DFT results

HSE predicts that Pd on Si's site in beta-Si3N4 (space group P63/m) (net spin 3 μB at charge -1 and 2 μB at charge -2) (remark: the spin is unsure) has a mass-weighted structural difference ΔQ = (Σ m_i ΔR_i²)^½ between charge states -1 and -2 of 2.23 amu^½ Å and a max. atomic displacement, -1/-2 of 0.18 Å. r²SCAN gives a zinc substitutional on silicon in alpha-quartz silicon(IV) oxide (total magnetization (μB): 1 for q = +1, 0 for q = 0, metastable minimum for q = +1) (remark: it has rearranged away from the named sites; the same atoms are lower as another defect; the spin is unsure) a mass-weighted structural difference ΔQ = (Σ m_i ΔR_i²)^½ between charge states +1 and 0 of 6.47 amu^½ Å and a max. atomic displacement, +1/0 of 0.71 Å. HISS gives Os on Hf's site in monoclinic HfO2 (space group P21/c) (net spin 2 μB at charge +2 and 3 μB at charge +1) a mass-weighted structural difference ΔQ = (Σ m_i ΔR_i²)^½ between charge states +2 and +1 of 4.79 amu^½ Å and a max. atomic displacement, +2/+1 of 0.48 Å. HISS predicts that tungsten at an interstitial site in α-gallium mononitride (total magnetization (μB): 0 for q = +4, 1 for q = +3, metastable minimum for q = +4) has a mass-weighted structural difference ΔQ = (Σ m_i ΔR_i²)^½ between charge states +4 and +3 of 3.05 amu^½ Å and a max. atomic displacement, +4/+3 of 0.28 Å. r²SCAN gives a copper substitutional on silicon in 4H-carborundum (Si(h) site, total magnetization 2 μ_B (q = +1) and 3 μ_B (q = 0)) (remark: the spin is unsure; one charge would lose its carrier to a band) a mass-weighted structural difference ΔQ = (Σ m_i ΔR_i²)^½ between charge states +1 and 0 of 0.38 amu^½ Å and a max. atomic displacement, +1/0 of 0.03 Å. HSE gives gallium at a substitutional site next to platinum at a substitutional site in c-elemental silicon (total magnetization (μB): 0 for q = +1, 1 for q = 0) a mass-weighted structural difference ΔQ = (Σ m_i ΔR_i²)^½ between charge states +1 and 0 of 2.69 amu^½ Å and a max. atomic displacement, +1/0 of 0.14 Å. HSE predicts that interstitial Zn in zinc-blende SiGe (space group F-43m) (an ordered alloy, net spin 1 μB at charge +1 and 0 μB at charge 0) has a mass-weighted structural difference ΔQ = (Σ m_i ΔR_i²)^½ between charge states +1 and 0 of 0.44 amu^½ Å and a max. atomic displacement, +1/0 of 0.02 Å.